DFT results

cubic Ag1 Ta3 (Pm$\bar{3}$n, No. 223)
functional: EAM (force field)
K$_0$: 173 GPa

tetragonal Co3 Rh2 (I4/mmm, No. 139), at 4 GPa
functional: DFT (PBEsol)
lattice parameter a: 2.585 Å
c: 17.28 Å
crystal density: 11.00 g/cm3
mean nearest-neighbour (NN) spacing: 2.469 Å
smallest first-neighbour distance of rhodium: 2.553 Å
distance from Rh to its farthest first-shell neighbor: 2.656 Å

orthorhombic Cl5 La3 O4 Ti1 (Pnma, No. 62), -3% biaxial strain in the (100) plane
functional: DFT (PBEsol)
direction-averaged hole mass m$_h$ (harmonic mean): 0.889 m_e
elastic strain energy: 14.84 meV per atom
average in-plane stress (tensile positive): -4.364 GPa

CsCl-type CoSi (Pm-3m), -3% biaxial strain in the (001) plane
functional: r2SCAN meta-GGA
crystal density: 6.973 g/cm3
mean nearest-neighbour (NN) spacing: 2.382 Å
smallest first-neighbour distance of cobalt: 2.382 Å
distance from Co to its farthest first-shell neighbor: 2.382 Å
perpendicular strain ε$_⊥$ along the (001) normal: 4.495 %
experimental value: unstrained CoSi (cubic, P213): density = 6.6 g/cm³

monoclinic Cl6 Ge1 Mn2 (C2/m, No. 12), spins parallel
functional: optB86b-vdW+U
net magnetization: 1.1 Bohr magnetons per atom

monoclinic Mo2 S2 Se4 W1 (Cm, No. 8)
functional: GFN1-xTB (tight binding)
remark: doubtful: it relaxed to a cell whose proportions differ from the given one's by over 8%
average electron effective mass: 1.10 m_e

Zr4InBi (Cmmm), +3% biaxial strain in the (100) plane
functional: WC
D(E) averaged from about 0.2 eV below to about 0.2 eV above E$_F$: 0.748 states/eV per atom

TiGaBr6 (R-3)
functional: HSE06 hybrid DFT
single-crystal elastic constant C33: 56.59 GPa
single-crystal elastic constant C44: 22.43 GPa
VRH Poisson's ratio: 0.162
isotropic aggregate V$_P$: 3.179 km/s
speed of sound (shear waves, polycrystal): 2.019 km/s
Debye temperature from elastic constants: 218.9 K